SrMnNiGe2 [I-4m2] by PBEsol+DMFT → largest lasting moment of a d shell in the paramagnet 2.431 μB, largest instantaneous moment of a d shell 2.925 μB
epsilon-indium(II) selenide, Cr_In defect (site 1 of 2), doped with 25% chromium by PBEsol+DMFT → largest lasting moment of a d shell in the paramagnet 4.150 μB, largest instantaneous moment of a d shell 4.265 μB
WRh2Co [Ama2, no. 40] by PBEsol+DMFT → largest lasting moment of a d shell in the paramagnet 0.348 μB, largest instantaneous moment of a d shell 1.510 μB, mass enhancement of the quasiparticles 1.394
RbTiSe2, (001) film, about 8 Å thick (on the ordered crystal's own axes), with S for the outermost Se by PBEsol+DMFT → largest lasting moment of a d shell in the paramagnet 0.985 μB, largest instantaneous moment of a d shell 1.648 μB
LaPdGa5 [P4/mmm] by PBEsol+DMFT → largest lasting moment of a d shell in the paramagnet 0.013 μB, largest instantaneous moment of a d shell 0.779 μB
MnFeZrSi2 [I-4m2, no. 119] by PBEsol+DMFT → largest lasting moment of a d shell in the paramagnet 2.564 μB, largest instantaneous moment of a d shell 2.945 μB
Ta2NbCr5N4 [P4mm, no. 99], Va_Cr (q = 0) defect (site 3 of 5), periodic cell with 48 atoms by PBEsol+DMFT → largest lasting moment of a d shell in the paramagnet 2.727 μB, largest instantaneous moment of a d shell 3.090 μB
FeNi2 [P-62m, no. 189], Va_Fe (q = 0) defect (site 2 of 2), periodic cell with 27 atoms by PBEsol+DMFT → largest lasting moment of a d shell in the paramagnet 2.642 μB, largest instantaneous moment of a d shell 2.832 μB
purple plague (AuAl2), Mo_Au defect, doped with 12.5% molybdenum by PBEsol+DMFT → largest lasting moment of a d shell in the paramagnet 0.184 μB, largest instantaneous moment of a d shell 1.750 μB
MnFe2Ge [F-43m, no. 216], (110)-oriented surface, 4.0 Å thin film by PBEsol+DMFT → largest lasting moment of a d shell in the paramagnet 3.123 μB, largest instantaneous moment of a d shell 3.378 μB
TiTaC [R3m], Sn substituting for Ta (site 1 of 2), 1 in 8 by PBEsol+DMFT → largest lasting moment of a d shell in the paramagnet 0.098 μB, largest instantaneous moment of a d shell 1.574 μB
Ti3VO8 [Immm] by PBEsol+DMFT → largest lasting moment of a d shell in the paramagnet 0.977 μB, largest instantaneous moment of a d shell 1.544 μB